Relaxed structures from a DFT study of interstitial H near the interface of amorphous ZrO2 on amorphous Al2O3

They can include metastable forms and reference structures, such as a clean host or a free molecule. Learned potentials proposed many of the starting structures, and made any amorphous part.

A periodic cell (Al52HO158Zr40, charge +1), relaxed in r2SCAN:
251
Lattice="11 0 0 0 11 0 0 0 23.5601" pbc="T T T"
O 0.751 4.516 0.135
Zr 0.052 6.531 0.257
O 6.92 7.236 0.348
Zr 1.203 9.499 0.262
Zr 4.65 2.232 0.404
O 2.398 0.162 0.495
O 9.606 3.113 0.528
O 3.908 5.359 0.5
Zr 8.119 1.816 0.765
O 8.832 10.888 0.943
Zr 8.015 9.053 1.05
O 9.742 7.983 1.113
Zr 4.468 10.023 1.072
O 1.344 7.687 1.472
O 4.366 7.733 1.454
O 0.887 1.926 1.608
O 7.451 5.041 1.559
O 6.313 9.882 1.809
O 4.334 1.027 1.992
O 5.018 3.611 2.036
Zr 5.361 5.684 1.988
O 10.216 5.666 2.109
Zr 0.039 3.762 2.199
O 0.571 10.001 2.208
O 6.985 1.508 2.508
Zr 2.046 0.609 2.748
O 3.185 9.809 2.661
Zr 10.656 8.271 2.952
O 1.686 4.325 3.054
O 8.511 9.143 3.103
O 6.721 6.756 3.3
Zr 2.974 7.875 3.29
Zr 8.389 5.371 3.366
O 3.958 6.089 3.43
Zr 5.205 2.3 3.591
O 9.557 3.614 3.655
Zr 7.346 10.791 3.667
O 1.172 7.137 3.965
O 3.307 1.562 4.116
O 9.081 0.781 4.18
O 6.978 3.931 4.169
O 9.407 7.032 4.297
O 0.982 0.754 4.463
O 5.974 9.516 4.476
O 4.466 3.808 4.74
Zr 2.739 4.849 4.653
Zr 7.468 7.939 4.863
O 10.892 9.072 4.892
Zr 8.382 2.544 5.038
O 6.531 1.384 5.074
O 3.406 8.352 5.163
Zr 10.379 10.889 5.536
O 1.754 3.34 5.637
O 8.381 9.743 5.631
O 7.545 5.995 5.665
Zr 0.093 7.164 5.815
Zr 2.36 1.377 6.002
Zr 5.883 4.716 6.005
O 1.675 5.864 6.114
Zr 4.766 9.403 6.208
O 4.191 0.386 6.296
O 10.042 1.992 6.307
O 10.21 5.383 6.405
O 4.186 5.851 6.462
O 6.48 8.262 6.639
O 7.736 3.527 6.698
O 1.313 10.848 6.778
O 4.917 3.215 7.212
Zr 0.701 4.118 7.227
O 1.042 8.037 7.396
Zr 5.75 1.355 7.538
Zr 8.475 5.357 7.587
Zr 7.851 9.559 7.638
O 9.928 10.437 7.565
O 7.774 0.785 7.663
Zr 2.883 6.857 7.684
O 8.987 7.541 7.824
O 1.592 2.336 7.92
O 6.421 5.308 7.984
O 3.714 8.716 7.979
O 5.835 10.278 7.973
Zr 9.518 1.609 8.286
O 9.988 3.756 8.427
Zr 0.736 9.843 8.45
O 1.553 5.424 8.528
O 3.984 0.978 8.88
Zr 5.095 4.205 9.047
O 6.172 2.4 9.281
O 4.098 6.054 9.426
O 10.998 0.736 9.522
O 8.594 5.604 9.611
O 8.444 9.488 9.619
Zr 4.301 10.028 9.571
Zr 2.236 1.769 9.797
O 3.217 3.64 9.779
O 2.182 10.419 9.827
Zr 9.416 7.513 9.951
O 0.063 8.709 10.045
O 8.933 2.19 10.145
O 5.801 8.5 10.172
O 2.281 7.405 10.275
Zr 2.117 5.341 10.502
O 0.815 3.718 10.649
Zr 9.599 4.081 10.648
O 5.779 10.97 10.729
O 5.593 4.066 11.095
O 10.637 6.089 11.108
Zr 4.498 7.262 11.09
Zr 5.614 1.91 11.181
Zr 7.262 9.677 11.243
Zr 10.166 0.852 11.48
O 3.685 1.614 11.46
O 3.676 9.104 11.466
O 8.406 7.88 11.624
Zr 1.556 8.949 11.579
O 1.274 1.436 11.773
O 8.18 0.406 11.982
O 8.244 4.478 12.182
O 3.244 5.917 12.201
O 6.161 6.568 12.244
O 10.173 2.736 12.292
Al 6.516 4.835 12.325
O 10.934 10.102 12.309
Al 0.881 3.181 12.378
Al 2.724 1.224 12.93
Al 10.77 6.298 12.882
O 6.459 2.152 12.998
O 1.14 7.467 13.03
Al 7.538 7.373 13.146
O 0.685 4.8 13.216
O 6.957 9.127 13.212
O 2.113 10.459 13.415
O 2.232 2.92 13.542
Al 8.11 1.365 13.568
O 9.102 6.353 13.712
O 4.251 0.64 13.815
Al 2.743 6.59 13.807
O 9.813 0.745 13.878
O 6.614 4.613 14.088
O 3.567 8.183 14.135
Al 0.316 10.672 14.072
Al 8.405 4.572 14.172
Al 5.611 1.527 14.434
Al 3.59 10.012 14.437
O 8.657 2.84 14.493
O 4.375 5.833 14.654
O 7.019 0.48 14.764
Al 1.531 4.101 14.845
O 6.766 7.322 14.919
Al 6.852 9.706 14.881
O 0.88 1.208 15.044
Al 10.246 2.138 15.087
Al 4.905 7.508 15.169
Al 5.381 4.583 15.334
O 1.943 5.845 15.264
O 10.828 9.659 15.439
O 10.842 3.85 15.505
O 5.174 9.495 15.464
O 5.218 2.765 15.643
O 8.233 9.185 15.855
O 8.434 5.226 15.977
O 3.092 10.827 15.966
Al 8.218 7.309 16.064
Al 2.177 1.346 16.225
O 2.384 3.194 16.171
O 9.985 7.093 16.404
O 9.709 1.242 16.512
Al 10.253 5.206 16.627
Al 9.337 10.44 16.567
Al 0.05 8.469 16.732
O 4.265 7.314 16.824
Al 2.28 6.274 17
O 5.834 4.899 17.068
Al 4.313 10.285 17.203
Al 5.532 2.354 17.406
O 1.621 7.933 17.384
Al 7.62 4.724 17.525
O 5.368 0.655 17.637
O 7.261 2.88 17.592
O 0.715 5.537 17.578
O 7.345 7.118 17.637
Al 8.578 1.718 17.739
O 8.022 0.057 17.759
O 2.454 1.54 17.938
Al 5.592 7.575 17.945
O 10.334 9.701 17.866
Al 2.497 3.383 17.963
O 9.558 4.404 18.121
O 3.158 5.157 18.087
O 5.48 9.282 18.173
O 2.947 10.071 18.422
O 4.377 3.13 18.582
Al 4.857 4.946 18.616
Al 6.769 10.354 18.74
Al 2.103 8.663 18.925
O 1.129 3.557 19.143
Al 0.129 5.076 19.249
O 9.221 2.05 19.318
O 7.602 5.179 19.283
O 5.263 6.561 19.311
Al 8.038 7.04 19.395
Al 2.633 0.514 19.457
O 7.669 8.946 19.515
Al 10.636 10.368 19.494
O 0.816 0.626 19.748
O 9.752 6.901 19.681
Al 8.786 3.846 19.755
O 0.669 8.993 19.917
O 6.674 0.415 20.247
O 3.034 7.911 20.209
O 1.085 6.228 20.295
Al 0.916 2.304 20.372
O 5.284 4.419 20.421
O 2.684 2.006 20.487
Al 8.26 1.258 20.648
Al 3.915 3.212 20.59
O 10.208 4.239 20.749
Al 10.988 7.571 20.692
O 9.423 10.778 20.681
O 3.727 10.652 20.773
O 7.717 2.998 20.887
Al 5.807 6.077 21.023
Al 2.682 6.312 21.045
O 7.252 7.106 21.08
Al 7.29 8.861 21.215
Al 3.993 8.912 21.346
Al 5.271 0.302 21.433
O 2.958 4.546 21.377
O 5.014 2.223 21.612
O 5.678 9.392 21.664
Al 6.346 3.461 21.774
O 4.457 6.958 21.909
O 0.433 2.435 22.098
O 8.402 1.149 22.422
O 6.511 5.093 22.425
O 0.113 8.084 22.416
Al 9.429 10.719 22.515
Al 10.356 3.868 22.553
O 8.341 9.288 22.552
O 2.072 6.414 22.79
O 9.435 5.515 22.936
O 0.127 10.972 22.987
Al 2.52 4.554 23.146
O 3.206 8.896 23.054
O 5.161 0.347 23.234
H 6.35 7.47 23.161
Al 1.293 1.527 23.433
O 2.782 2.786 23.444
O 6.569 2.788 23.484
Al 7.777 5.649 23.48
Al 3.586 7.09 23.518

A periodic cell (Al52HO158Zr40, net moment 1 μB), relaxed in r2SCAN:
251
Lattice="11 0 0 0 11 0 0 0 23.5601" pbc="T T T"
O 0.735 4.522 0.111
Zr 0.046 6.549 0.24
Zr 1.182 9.514 0.262
Zr 4.631 2.237 0.409
O 6.965 7.257 0.364
O 2.396 0.181 0.461
O 9.58 3.122 0.498
O 3.879 5.374 0.506
Zr 8.101 1.818 0.769
O 8.845 10.906 0.947
O 9.835 8.044 1.112
Zr 8.074 9.053 1.089
Zr 4.475 10.024 1.072
O 4.387 7.744 1.45
O 1.407 7.656 1.453
O 0.843 1.918 1.569
O 7.445 5.045 1.572
O 6.331 9.902 1.79
O 4.34 1.041 1.99
O 5 3.623 2.03
Zr 5.331 5.705 2.011
O 10.214 5.677 2.1
O 0.583 10.032 2.136
Zr 0.001 3.75 2.162
O 6.985 1.535 2.52
O 3.187 9.846 2.64
Zr 2.018 0.606 2.718
O 1.686 4.235 2.982
Zr 10.821 8.181 2.983
O 8.472 9.144 3.132
O 6.711 6.753 3.32
Zr 2.93 7.918 3.299
Zr 8.379 5.378 3.379
O 3.93 6.083 3.424
Zr 5.177 2.342 3.605
O 9.532 3.602 3.635
Zr 7.316 10.794 3.648
O 1.208 6.855 4.021
O 3.294 1.559 4.107
O 9.055 0.757 4.199
O 6.952 3.935 4.182
O 9.422 7.021 4.312
O 0.958 0.745 4.442
O 5.972 9.532 4.495
Zr 2.635 4.904 4.577
O 4.407 3.854 4.734
Zr 7.486 7.945 4.866
O 10.997 9.039 4.891
Zr 8.368 2.533 5.037
O 6.505 1.398 5.091
O 3.363 8.403 5.181
Zr 10.379 10.846 5.526
O 1.707 3.348 5.606
O 7.548 5.991 5.677
O 8.424 9.7 5.66
Zr 0.122 7.112 5.8
Zr 2.337 1.393 5.963
Zr 5.847 4.745 6.001
O 1.714 5.821 6.213
Zr 4.75 9.404 6.214
O 4.175 0.396 6.312
O 10.039 1.961 6.301
O 10.217 5.356 6.415
O 4.238 5.927 6.523
O 6.477 8.27 6.642
O 7.743 3.513 6.704
O 1.309 10.857 6.774
O 4.912 3.225 7.204
Zr 0.725 4.114 7.246
O 1.043 8.021 7.409
Zr 5.752 1.356 7.51
O 7.774 0.771 7.649
Zr 8.474 5.336 7.585
Zr 7.849 9.543 7.647
O 9.939 10.421 7.576
Zr 2.886 6.856 7.733
O 1.63 2.34 7.915
O 8.96 7.53 7.86
O 6.432 5.294 7.998
O 3.702 8.732 8.003
O 5.831 10.285 7.984
Zr 9.519 1.591 8.27
O 10 3.732 8.434
Zr 0.755 9.825 8.428
O 1.538 5.426 8.587
O 3.998 0.985 8.907
Zr 5.097 4.203 9.039
O 6.176 2.399 9.266
O 0.017 0.746 9.517
O 4.105 6.045 9.454
O 8.608 5.584 9.616
O 8.456 9.493 9.631
Zr 4.308 10.034 9.575
Zr 2.237 1.758 9.795
O 3.22 3.633 9.801
O 2.186 10.414 9.835
Zr 9.425 7.503 9.95
O 0.07 8.708 10.046
O 8.934 2.172 10.143
O 5.807 8.498 10.18
O 2.294 7.399 10.292
Zr 2.119 5.324 10.529
Zr 9.606 4.061 10.636
O 0.814 3.699 10.658
O 5.789 10.966 10.75
O 5.602 4.063 11.09
O 10.649 6.08 11.11
Zr 4.499 7.264 11.1
Zr 5.603 1.909 11.159
Zr 7.271 9.671 11.244
Zr 10.174 0.838 11.464
O 3.679 1.605 11.47
O 3.681 9.107 11.479
O 8.41 7.871 11.625
Zr 1.561 8.949 11.57
O 1.27 1.423 11.784
O 8.196 0.392 11.988
O 8.252 4.473 12.186
O 3.255 5.919 12.221
O 6.166 6.564 12.249
O 10.167 2.717 12.297
Al 6.526 4.831 12.317
O 10.933 10.093 12.315
Al 0.874 3.164 12.384
Al 2.722 1.218 12.934
Al 10.774 6.293 12.879
O 6.462 2.143 12.98
O 1.143 7.463 13.037
Al 7.542 7.369 13.147
O 0.686 4.791 13.215
O 6.962 9.121 13.217
O 2.113 10.457 13.422
O 2.231 2.915 13.545
Al 8.116 1.363 13.558
O 9.108 6.35 13.714
O 4.249 0.642 13.825
Al 2.741 6.599 13.813
O 9.809 0.735 13.897
O 6.615 4.611 14.083
O 3.567 8.186 14.147
Al 0.315 10.669 14.071
Al 8.408 4.569 14.161
Al 5.615 1.534 14.422
Al 3.59 10.014 14.439
O 8.656 2.838 14.494
O 4.377 5.84 14.667
O 7.02 0.486 14.76
Al 1.532 4.099 14.841
O 6.768 7.317 14.922
Al 6.855 9.714 14.879
O 0.88 1.207 15.048
Al 10.244 2.134 15.089
Al 4.909 7.513 15.176
Al 5.386 4.59 15.33
O 1.942 5.843 15.264
O 10.831 9.658 15.443
O 10.842 3.848 15.502
O 5.18 9.499 15.466
O 5.219 2.774 15.631
O 8.235 9.188 15.851
O 8.433 5.226 15.971
O 3.087 10.821 15.968
Al 8.216 7.312 16.064
Al 2.179 1.345 16.225
O 2.385 3.195 16.17
O 9.983 7.094 16.404
O 9.713 1.246 16.522
Al 10.249 5.205 16.619
Al 9.339 10.443 16.563
Al 0.047 8.47 16.736
O 4.269 7.328 16.831
Al 2.275 6.274 16.999
O 5.837 4.902 17.066
Al 4.318 10.289 17.201
Al 5.527 2.361 17.394
O 1.62 7.933 17.382
Al 7.623 4.716 17.517
O 5.357 0.667 17.613
O 7.257 2.878 17.581
O 0.711 5.535 17.568
O 7.344 7.133 17.638
Al 8.571 1.717 17.739
O 8.018 0.055 17.754
O 2.459 1.542 17.936
O 10.328 9.704 17.866
Al 2.502 3.385 17.962
Al 5.593 7.586 17.953
O 9.555 4.399 18.11
O 3.161 5.161 18.081
O 5.489 9.294 18.179
O 2.951 10.073 18.418
O 4.379 3.138 18.578
Al 4.862 4.953 18.618
Al 6.786 10.346 18.755
Al 2.107 8.665 18.922
O 1.125 3.559 19.132
Al 0.128 5.08 19.241
O 9.206 2.061 19.318
O 7.601 5.179 19.269
O 5.265 6.568 19.315
Al 8.036 7.037 19.394
Al 2.64 0.514 19.456
O 7.679 8.946 19.529
Al 10.634 10.373 19.496
O 0.818 0.629 19.737
O 9.755 6.897 19.658
Al 8.783 3.855 19.753
O 0.669 8.996 19.904
O 6.669 0.431 20.234
O 3.039 7.921 20.206
O 1.096 6.237 20.264
Al 0.919 2.306 20.361
O 5.288 4.428 20.421
O 2.686 2.013 20.478
Al 3.917 3.22 20.592
Al 8.251 1.269 20.653
O 10.205 4.265 20.735
Al 10.989 7.569 20.673
O 9.415 10.794 20.672
O 3.73 10.658 20.769
O 7.727 3.018 20.905
Al 5.796 6.086 21.039
Al 2.683 6.322 21.042
O 7.253 7.099 21.076
Al 7.298 8.852 21.234
Al 5.273 0.309 21.433
O 2.958 4.554 21.367
Al 3.994 8.915 21.357
O 5.018 2.229 21.6
O 5.684 9.397 21.651
Al 6.345 3.469 21.787
O 4.446 6.965 21.914
O 0.418 2.448 22.073
O 8.364 1.136 22.422
O 6.496 5.104 22.441
O 0.098 8.076 22.383
Al 10.345 3.885 22.538
Al 9.42 10.726 22.513
O 8.35 9.288 22.56
O 2.06 6.42 22.768
O 9.421 5.526 22.928
O 0.122 10.986 22.944
Al 2.508 4.564 23.142
O 3.209 8.904 23.053
O 5.158 0.355 23.228
H 6.367 7.508 23.207
Al 1.277 1.526 23.407
O 2.769 2.796 23.428
O 6.554 2.795 23.488
Al 7.769 5.649 23.498
Al 3.558 7.105 23.536

A periodic cell (Al52HO158Zr40, net moment 1 μB), relaxed in r2SCAN:
251
Lattice="11 0 0 0 11 0 0 0 23.5601" pbc="T T T"
O 0.728 4.63 0.103
Zr 10.997 6.748 0.114
Zr 4.668 2.244 0.447
O 2.344 0.351 0.526
O 9.628 3.106 0.512
O 3.769 5.503 0.526
O 7.04 7.247 0.502
Zr 1.177 9.584 0.638
Zr 8.147 1.824 0.912
O 10.009 8.37 1.006
Zr 7.968 8.922 1.112
Zr 4.477 10.034 1.057
O 4.359 7.801 1.446
O 8.511 10.96 1.486
O 7.412 4.997 1.611
O 1.433 7.655 1.583
O 0.887 2.079 1.679
O 6.269 9.817 1.833
Zr 5.353 5.811 1.927
O 4.418 1.055 2.026
O 4.974 3.686 2.015
Zr 10.991 3.958 2.15
O 10.166 5.932 2.098
O 3.082 9.861 2.532
O 0.545 10.023 2.555
O 7.001 1.694 2.651
Zr 2.015 0.697 2.808
Zr 10.642 8.125 3.045
O 1.596 4.413 3.103
O 8.482 8.96 3.138
Zr 2.913 7.913 3.246
Zr 8.289 5.389 3.411
O 3.916 6.154 3.395
O 6.639 6.746 3.381
Zr 7.435 10.812 3.511
Zr 5.198 2.414 3.618
O 9.494 3.656 3.564
O 3.308 1.611 4.128
O 1.198 7.088 4.088
O 9.095 0.789 4.204
O 6.932 3.966 4.232
O 9.386 6.989 4.399
O 0.975 0.862 4.533
O 6.04 9.585 4.48
O 4.407 3.929 4.729
Zr 2.667 5.009 4.665
Zr 7.463 7.977 4.895
Zr 8.363 2.551 5.028
O 10.868 9.001 5.003
O 3.409 8.511 5.091
O 6.504 1.459 5.163
Zr 10.418 10.871 5.524
O 8.427 9.753 5.632
O 1.812 3.413 5.668
O 7.517 6.01 5.714
Zr 2.366 1.438 6.023
Zr 5.825 4.791 6.012
Zr 10.961 7.154 6.012
O 1.624 5.9 6.238
Zr 4.77 9.464 6.158
O 4.184 0.44 6.293
O 10.033 2.016 6.303
O 10.192 5.206 6.309
O 4.164 5.97 6.459
O 7.704 3.495 6.719
O 6.509 8.33 6.681
O 1.333 10.872 6.79
O 4.858 3.273 7.207
Zr 0.721 4.137 7.238
Zr 5.777 1.435 7.438
O 1.101 8.09 7.461
Zr 8.492 5.295 7.557
Zr 7.827 9.708 7.592
O 9.94 10.481 7.575
O 7.798 0.827 7.662
O 9.328 7.366 7.678
Zr 2.868 6.906 7.755
O 1.574 2.34 7.933
O 5.837 10.379 7.946
O 6.42 5.32 7.998
O 3.756 8.757 7.975
Zr 9.561 1.634 8.268
O 9.996 3.763 8.452
Zr 0.755 9.881 8.453
O 1.515 5.453 8.597
O 3.985 1.022 8.885
Zr 5.099 4.221 9.049
O 6.187 2.426 9.238
O 4.103 6.061 9.439
O 0.019 0.753 9.532
O 8.424 9.335 9.518
Zr 4.322 10.067 9.545
O 8.594 5.604 9.595
Zr 2.251 1.784 9.8
O 3.215 3.655 9.805
O 2.202 10.434 9.835
Zr 9.48 7.47 9.902
O 8.942 2.181 10.145
O 0.081 8.719 10.05
O 5.805 8.508 10.158
O 2.31 7.418 10.28
Zr 2.112 5.334 10.531
O 0.821 3.694 10.649
Zr 9.609 4.069 10.632
O 5.84 10.966 10.697
Zr 5.637 1.9 11.132
O 5.595 4.053 11.092
O 10.673 6.07 11.094
Zr 4.499 7.285 11.085
Zr 7.295 9.626 11.198
Zr 10.189 0.856 11.47
O 3.716 1.598 11.464
O 3.696 9.131 11.465
O 8.47 7.859 11.603
Zr 1.578 8.961 11.57
O 1.296 1.43 11.778
O 8.221 0.349 11.951
O 8.248 4.459 12.159
O 3.274 5.926 12.208
O 6.188 6.57 12.213
O 10.182 2.732 12.297
Al 6.526 4.839 12.296
O 10.953 10.105 12.293
Al 0.892 3.164 12.378
Al 2.751 1.211 12.923
Al 10.791 6.287 12.87
O 6.477 2.102 12.963
O 1.154 7.462 13.023
Al 7.573 7.352 13.118
O 0.725 4.795 13.191
O 6.971 9.099 13.173
O 2.123 10.455 13.401
Al 8.116 1.33 13.535
O 2.238 2.893 13.551
O 9.123 6.312 13.69
O 4.257 0.624 13.833
Al 2.757 6.586 13.805
O 9.821 0.729 13.87
Al 0.331 10.665 14.049
Al 8.414 4.54 14.132
O 6.626 4.615 14.055
O 3.571 8.175 14.141
Al 5.63 1.51 14.423
Al 3.588 9.997 14.431
O 8.644 2.81 14.476
O 7.038 0.446 14.737
O 4.39 5.845 14.67
Al 1.546 4.07 14.838
Al 6.86 9.674 14.847
O 6.781 7.303 14.9
O 0.866 1.179 15.076
Al 10.229 2.106 15.089
O 1.958 5.815 15.245
Al 4.92 7.513 15.182
Al 5.406 4.593 15.311
O 10.821 9.609 15.365
O 10.84 3.816 15.454
O 5.191 9.476 15.454
O 5.222 2.796 15.573
O 8.238 9.144 15.819
O 8.428 5.181 15.966
O 3.058 10.765 15.957
Al 8.207 7.269 16.071
Al 2.192 1.313 16.228
O 2.391 3.171 16.174
O 9.988 7.046 16.353
O 9.652 1.198 16.504
Al 9.33 10.397 16.506
Al 10.235 5.144 16.59
Al 0.059 8.423 16.647
O 4.306 7.341 16.846
Al 2.259 6.217 16.984
O 5.862 4.842 17.063
Al 4.35 10.279 17.173
Al 5.495 2.382 17.342
O 1.623 7.888 17.326
O 5.29 0.709 17.445
Al 7.653 4.573 17.494
O 0.71 5.451 17.516
O 7.246 2.782 17.559
O 7.334 7.12 17.648
Al 8.528 1.61 17.765
O 10.367 9.683 17.775
O 8.036 10.93 17.792
O 2.468 1.526 17.939
Al 2.525 3.364 17.97
Al 5.603 7.596 17.985
O 9.563 4.231 18.063
O 3.183 5.157 18.077
O 5.54 9.317 18.205
O 2.977 10.073 18.398
O 4.388 3.136 18.585
Al 4.896 4.941 18.627
Al 2.136 8.655 18.842
Al 6.912 10.186 18.882
O 1.145 3.514 19.137
Al 0.106 4.995 19.177
O 7.604 5.023 19.239
O 5.311 6.55 19.345
O 9.163 1.937 19.359
O 9.736 6.671 19.355
Al 7.988 6.871 19.39
Al 10.7 10.388 19.363
Al 2.676 0.523 19.454
O 7.698 8.783 19.67
O 0.848 0.628 19.757
Al 8.805 3.738 19.776
O 0.653 8.949 19.779
O 1.099 6.201 20.146
O 3.029 7.946 20.162
O 6.727 0.375 20.258
Al 10.897 7.459 20.338
Al 0.956 2.306 20.422
O 5.325 4.404 20.446
O 2.717 2.025 20.504
Al 3.94 3.237 20.64
O 9.483 10.626 20.611
O 10.243 4.196 20.724
O 3.742 10.682 20.748
Al 8.322 1.136 20.766
Al 2.652 6.364 20.996
O 7.876 2.936 21.096
O 7.28 6.904 21.127
Al 5.723 6.04 21.15
Al 5.292 0.293 21.43
O 2.953 4.606 21.372
Al 7.185 8.635 21.358
Al 3.93 8.945 21.358
O 5.061 2.221 21.614
O 5.636 9.363 21.617
Al 6.41 3.42 21.858
O 4.364 6.975 21.897
O 10.415 7.976 21.917
Al 9.89 9.677 22.072
O 0.449 2.42 22.151
O 8.218 0.898 22.554
Al 10.328 3.923 22.569
O 6.388 5.045 22.567
O 8.216 9.354 22.605
O 1.961 6.579 22.681
H 8.075 10.943 22.728
O 9.372 5.507 22.938
O 0.001 10.59 22.998
Al 2.487 4.679 23.141
O 3.189 8.983 23.067
O 5.154 0.341 23.218
Al 1.419 1.778 23.536
O 2.83 2.936 23.457
Al 7.724 5.702 23.531
Al 3.492 7.205 23.522
O 6.588 2.724 23.557
